Calculations on orthorhombic Al2LuO6Sc [Imm2] with mBJ (remark: doubtful) yield a mh* (harmonic average over directions) of 1.732 m_0.
Calculations on monoclinic Be3S4Se2Zn3 [Cm] with GLLB-SC yield a mh* (harmonic average over directions) of 0.465 m_0.
With GLLB-SC, we obtain for WMoTe4 [P-6m2] (-0.75% biaxial strain in the (0001) plane) a mh* (harmonic average over directions) of 0.531 m_0.
Calculations on monoclinic AlGaInO6Sc [Cm] (under biaxial strain of +1.2% in the (001) plane) with BLYP yield a mh* (harmonic average over directions) of 2.886 m_0, an E_strain of 3.086 meV per atom and a direction-averaged in-plane stress σip (positive for tension) of 3.183 GPa.
Calculations on trigonal AlIn2N3 [P-3m1] (under uniaxial strain of +2.4% in the [11-20] direction) with DFT (PBE) yield a mh* (harmonic average over directions) of 0.627 m_0.
Calculations on spinel Na2O4W with DFT (PBE) yield a mh* (harmonic average over directions) of 4.651 m_0.
With DFT (r2SCAN), we obtain for GaVC2 [Cm] (+4.5% biaxial strain in the (001) plane) (remark: doubtful: the gap is so narrow that the bands may be inverted) a mh* (harmonic average over directions) of 1.288 m_0.
Calculations on monoclinic ordered Si2.5Ge0.5N4 [Pm] (under biaxial strain of +1% in the (001) plane) with PBE+D3 yield a mh* (harmonic average over directions) of 1.035 m_0.
Calculations on a sheet of SnGeBi4Se8 with DFT (PBEsol) yield a mh* (harmonic average over directions) of 0.469 m_0.
With WC, we obtain for trigonal ordered In0.5Ga0.5AlO3 [P-3m1] a mh* (harmonic average over directions) of 1.454 m_0.
Calculations on triclinic ordered Mg0.25Cd0.25Zn0.5O [P1] with DFT (PBE) (remark: doubtful: it relaxed to a cell whose proportions differ from the given one's by over 8%) yield a mh* (harmonic average over directions) of 0.630 m_0 and a ΔE relative to the Amm2 configuration of -5.383 meV per atom.
With DFT (PBEsol), we obtain for orthorhombic ordered Sn0.25Ge0.25Si0.5O2 [Immm] (+1.5% shear deformation between [001] and [100]) a mh* (harmonic average over directions) of 1.310 m_0, an E_strain of 0.693 meV per atom and a shear stress τ of 1.583 GPa.